r²SCAN-D4//ωB97X-D3(BJ) predicts that the gas-phase dissociative ionization e⁻ + LaCp2H → LaCp2 + H⁺ + 2 e⁻ (remark: not checked against measurements) has a 0 K thermochemical threshold energy of 16.37 eV.
r²SCAN-D4//ωB97X-D3(BJ) gives the gas-phase dissociative electron attachment e⁻ + ScEt3 → ScEt2⁻ + C2H5 (remark: not checked against measurements) a 0 K thermochemical threshold energy of 2.02 eV.
PBE0-D3(BJ)//ωB97X-D3(BJ) predicts that the gas-phase dissociative ionization e⁻ + Ti(OtBu)4 → Ti(OtBu)3⁺ + OtBu + 2 e⁻ (remark: not checked against measurements) has a 0 K thermochemical threshold energy of 10.26 eV.
PBE0-D3(BJ)//ωB97X-D3(BJ) predicts that the gas-phase dissociative electron attachment e⁻ + TiCl3(dmp) → TiCl3⁻ + dmp (dmp: 3-dimethylaminopropyl) (remark: not checked against measurements) has a 0 K thermochemical threshold energy of 0.63 eV.